Computed values

When Co1 La1 Sr1 (001) [Cmcm] (3.9-Å-thick slab) is calculated with PBEsol, the average DOS within approximately ±0.2 eV of the Fermi level is 1.002 states/eV per atom. When the (100) surface of Ag2ZnIn [I4/mmm] (4.1 Å film) is calculated with PBEsol (remark: doubtful), the average DOS within approximately ±0.2 eV of the Fermi level is 0.488 states/eV per atom. We ran HSE06 on the (110) surface of Mg3Zn2Sn [P4/mmm] (7.0 Å film) and found that its average DOS within approximately ±0.2 eV of the Fermi level is 0.318 states/eV per atom. We ran BEEF-vdW on Al1 Ga2 La1 Pt1 [Imm2] and found that its average DOS within approximately ±0.2 eV of the Fermi level is 0.484 states/eV per atom. We ran vdW-DF2 on C3 Hf1 Nb1 W1 (112̄0) [P3m1] (6.3-Å-thick slab) and found that its average DOS within approximately ±0.2 eV of the Fermi level is 0.551 states/eV per atom. When La5 N1 S4 (010) [R3̄m] (7.9-Å-thick slab) is calculated with PBEsol, the average DOS within approximately ±0.2 eV of the Fermi level is 0.623 states/eV per atom. We ran SG4 on F1 P1 Ru1 Sr1 (100) [P4/nmm] (14.0-Å-thick slab) and found that its average DOS within approximately ±0.2 eV of the Fermi level is 0.294 states/eV per atom. We ran SOGGA on a thin film exposing the (110) face of Al1 Cr4 (slab thickness ca. 9 Å, Miller indices {310} in the underlying cubic lattice, V substitution at the outermost Cr positions) and found that its average DOS within approximately ±0.2 eV of the Fermi level is 0.829 states/eV per atom. When Nb2 W5 (0001) [R3̄m] (19.3-Å-thick slab) is calculated with r²SCAN, the average DOS within approximately ±0.2 eV of the Fermi level is 0.616 states/eV per atom. When the (11-20) surface of BaSr2Ca4 [P3m1] (10.0 Å film) is calculated with HSE06, the average DOS within approximately ±0.2 eV of the Fermi level is 1.083 states/eV per atom. We ran HSE06 on As3 Ta1 W1 (100) [C2/m] (5.5-Å-thick slab) and found that its average DOS within approximately ±0.2 eV of the Fermi level is 0.539 states/eV per atom. When As1 Cu8 (110) [I4/mmm] (10.8-Å-thick slab) is calculated with SCAN+rVV10, the average DOS within approximately ±0.2 eV of the Fermi level is 0.319 states/eV per atom. We ran vdW-DF3-opt1 on N1 Nb1 Ta1 (001) [P2₁/m] (10.8-Å-thick slab) and found that its average DOS within approximately ±0.2 eV of the Fermi level is 0.737 states/eV per atom. We ran r²SCAN on Ni2 P1 Pd1 (001) [Cmcm] (6.5-Å-thick slab) and found that its average DOS within approximately ±0.2 eV of the Fermi level is 0.516 states/eV per atom. We ran PBEsol on the (110) surface of FeRh2Al3 [P4/mmm] (6.2 Å film) and found that its average DOS within approximately ±0.2 eV of the Fermi level is 0.680 states/eV per atom, its spin polarization near the Fermi level is -41.66 % and its maximum atom-resolved spin moment is 2.104 Bohr magnetons. We ran r2SCAN+D3(BJ) on Li3 O4 Os1 [C2/m] (remark: not the ground state) and found that its average DOS within approximately ±0.2 eV of the Fermi level is 0.252 states/eV per atom, its spin polarization near the Fermi level is 69.71 % and its maximum atom-resolved spin moment is 1.226 Bohr magnetons. We ran r2SCAN+SOC on Au2 Bi1 Pd2 (100) [P4/mbm] (3.6-Å-thick slab) (remark: doubtful) and found that its average DOS within approximately ±0.2 eV of the Fermi level is 0.401 states/eV per atom. We ran BLYP on Cu1 Hf1 Sc1 (110) [I4mm] (11.1-Å-thick slab) and found that its average DOS within approximately ±0.2 eV of the Fermi level is 1.036 states/eV per atom. When the (110) surface of RuRh4Al5 [P4/mmm] (6.3 Å film) is calculated with HSE12, the average DOS within approximately ±0.2 eV of the Fermi level is 0.223 states/eV per atom. When the (110) surface of V4MoIr5 [P4/mmm] (7.7 Å film) is calculated with MS-B86bl, the average DOS within approximately ±0.2 eV of the Fermi level is 1.138 states/eV per atom. When RhCoAl2 [Fm-3m] is calculated with HSE06, the average DOS within approximately ±0.2 eV of the Fermi level is 0.199 states/eV per atom and the mean Fermi speed is 5.622 10⁵ m/s. We ran PBEsol on C3 Si1 Ta3 Ti1 (010) [Cm] (7.6-Å-thick slab) and found that its average DOS within approximately ±0.2 eV of the Fermi level is 0.516 states/eV per atom. We ran rVV10 on a two-dimensional crystal of As1 Si1 Te2 Ti2 [P4̄m2] (2L) and found that its average DOS within approximately ±0.2 eV of the Fermi level is 0.367 states/eV per atom. When Co2 Fe8 Si1 (100) [C2/m] (20.6-Å-thick slab) is calculated with PBEsol, the average DOS within approximately ±0.2 eV of the Fermi level is 0.827 states/eV per atom, the spin polarization near the Fermi level is -10.34 % and the maximum atom-resolved spin moment is 2.733 Bohr magnetons. We ran HSE12 on Co4 Fe1 Ni1 (112̄0) [P3m1] (4.9-Å-thick slab) (remark: doubtful: the cells may differ in a second way, such as a distortion that only some of them made, so their differences needn't come from the stated change) and found that its average DOS within approximately ±0.2 eV of the Fermi level is 0.187 states/eV per atom and its spin polarization near the Fermi level is 35.15 %. When MgNi3 [P63/mmc] is calculated with r²SCAN, the average DOS within approximately ±0.2 eV of the Fermi level is 0.685 states/eV per atom, the spin polarization near the Fermi level is -61.02 % and the maximum atom-resolved spin moment is 0.550 Bohr magnetons. When Ir1 La1 Zn1 (112̄0) [P6̄m2] (8.6-Å-thick slab) is calculated with r²SCAN, the average DOS within approximately ±0.2 eV of the Fermi level is 0.444 states/eV per atom. We ran r2SCAN+SOC on Pt1 Ta8 (100) [I4/mmm] (19.2-Å-thick slab) and found that its average DOS within approximately ±0.2 eV of the Fermi level is 0.844 states/eV per atom. When Co3 Ni2 [R3̄m] is calculated with PBEsol+SOC, the average DOS within approximately ±0.2 eV of the Fermi level is 1.132 states/eV per atom, the maximum atom-resolved spin moment is 1.625 Bohr magnetons and the maximum absolute m_orb over all atomic sites is 0.069 Bohr magnetons. When Hf1 Nb1 S6 Sn1 [P312] is calculated with WC, the average DOS within approximately ±0.2 eV of the Fermi level is 0.245 states/eV per atom. We ran r²SCAN on N1 Ta1 V1 [P3m1] and found that its average DOS within approximately ±0.2 eV of the Fermi level is 0.490 states/eV per atom and its mean Fermi speed is 4.711 10⁵ m/s. When Sn1 Y2 Zn1 (010) [P2₁/m] (8.4-Å-thick slab) is calculated with LDA, the average DOS within approximately ±0.2 eV of the Fermi level is 0.971 states/eV per atom.